Computed values

The (110) surface of Au3Sn2Sb2 in C2/m (12.1 Å film) was studied in HSE06 hybrid DFT, where its computed electronic band gap equals 0.0 eV.

Within WC, ZrTa₄C₃ in P6₃/mmc, #194 is found to have a density of electronic states g(E) within roughly 0.4 eV on either side of the Fermi level of 0.497 states/eV per atom.

Within DFT (PBEsol), a neutral Nb-on-Cu antisite (Nb_Cu) in NbIrCu₄ in F4̄3m, #216 (24-atom cell, from the pure elements) is found to have an E_f of 1.6 eV.

A neutral N interstitial defect (Nᵢ) in MgAu₆In in P6̄m2, #187 (24-atom cell, from the pure elements) was studied in HSE06 hybrid DFT (remark: doubtful: it includes the strain energy of another functional's geometry), where its E_f equals 3.1 eV.

Within HISS, a slab model of the (100) surface of CuNb₂O₆ (about 11 Å thick (on the ordered crystal's own axes), with Se for the outermost O) is found to have a net magnetic moment μ of 0.0 μB per atom.

Sc incorporated on the Sr sublattice (Sc_Sr) in scheelite-type SrMoO₄ in I4₁/a, #88 (1 in 4) was studied in r2SCAN meta-GGA, where its net μ_spin per cell equals 1 Bohr magnetons and its maximum site-projected spin moment equals 0.301 Bohr magnetons.

Within PET-MAD-S 1.6 (machine-learned potential), As incorporated on the W sublattice (As_W) in hexagonal WN in P6̄m2, #187 (1 in 18) is found to have a ΔE_sub of 2.2 eV.

the ordered Hg₀.₈Zn₀.₂Se₀.₄Te₀.₆ (112̄0) surface in R3m, #160 (6.6 Å film) was studied in HISS (remark: doubtful: it includes the strain energy of another functional's geometry), where its surface energy γ equals 0.2 J/m^2.

Within HSE06 hybrid DFT, a neutral vanadium-on-La antisite in MgLa₂VO₆ in R3̄, #148 (30-atom cell) (remark: doubtful) is found to have a computed largest gap near E_F of 2.416 eV.

Within SevenNet-0 (machine-learned potential), TiNi8 in I4/mmm is found to have a bulk modulus of 201 GPa.

Within rigid-ion Morse (force field), MgSnO3 in Cmcm is found to have a cell volume per atom of 11 A^3/atom.

Within r2SCAN meta-GGA, La incorporated on the Y sublattice (La_Y) (next to 3 As and 3 Te) in Y₃AsTe₂ in P3̄m1, #164 (1 in 12) is found to have a ΔE_sub of -0.3 eV.

the Ti₂Rh₃ (0 0 1) surface in I4/mmm, #139 (7.5 Å film) was studied in HSE06 hybrid DFT (remark: doubtful: it includes the strain energy of another functional's geometry), where its surface energy γ equals 1.8 J/m^2.

SrIn₅ in P6/mmm, #191 was studied in BEEF-vdW (remark: doubtful), where its density of electronic states g(E) within roughly 0.4 eV on either side of the Fermi level equals 0.566 states/eV per atom.

the Sn₂SbSe₄ (1 0 0) surface in Fdd2, #43 (3.5 Å film) was studied in rMS-RPBEl (remark: doubtful: it includes the strain energy of another functional's geometry), where its surface energy γ equals 0.1 J/m^2.

Within RS-DDH, a neutral O-site vacancy (V_O) (site 2 of 10) in hilgardite-1A (Ca₂H₂B₅O₁₀Cl) in P1, #1 (40-atom cell) is found to have a computed largest gap near E_F of 6.681 eV and a computed energy separation between the highest filled and lowest empty states of 6.681 eV.

A (001) film of ZrNb2Mo2 (about 9 Å thick (on the ordered crystal's own axes), with Cr for the outermost Mo) was studied in DFT (PBEsol), where its net magnetic moment μ equals 0.3 μB per atom.

Fe3Pd4Ni in C2/m was studied in DFT (PBEsol), where its lattice parameter a equals 5.339 Å, its cell length b equals 5.341 Å and its c-axis lattice parameter equals 7.804 Å.

Within r2SCAN+rVV10, Co substituting for Ni (next to 2 Ag, 4 Cu, 4 Ni and 2 Sn) in Ni8AgCu4Sn3 in Pmmm (1 in 16) is found to have a ΔE_sub of 0.8 eV.

Within SOGGA, Au substituting for Cu (site 1 of 3) in Ca2Cu4Ga3Si in P-4m2 (25% Au) (remark: doubtful) is found to have a density of electronic states g(E) within roughly 0.4 eV on either side of the Fermi level of 0.401 states/eV per atom.

Within r2SCAN meta-GGA, a neutral La-on-Li antisite (site 2 of 3) in Li3LaAt6 in C2 (30-atom cell) is found to have a mean radial shift ⟨Δr⟩ of the defect's first neighbours (negative if inward) of 0.189 Å and a maximum change in position of a host atom of 0.388 Å.

Experimentally, Ag2Al (Mg type (hP2), P63/mmc) has a density of 8.12 g/cm³. Ag₂Al in Cm, #8 was studied in r2SCAN meta-GGA, where its lattice parameter a equals 10.40 Å, its cell length b equals 2.914 Å, its c-axis lattice parameter equals 6.743 Å, its ρ equals 8.099 g/cm³, its mean distance to the closest neighbouring atom equals 2.752 Å and its angle β between the conventional lattice vectors a and c equals 102.9 °.

Within SCAN, a neutral Mo vacancy in MgZnMo2N4 in P-3m1 (32-atom cell, from the pure elements) (remark: doubtful: it includes the strain energy of another functional's geometry) is found to have an E_f of 6.7 eV.

the ordered BeHg₀.₅Zn₀.₅Te₂ (112̄0) surface in P3m1, #156 (8.3 Å film) was studied in DFT (PBEsol), where its conduction band minimum below the vacuum level equals 3.5 eV.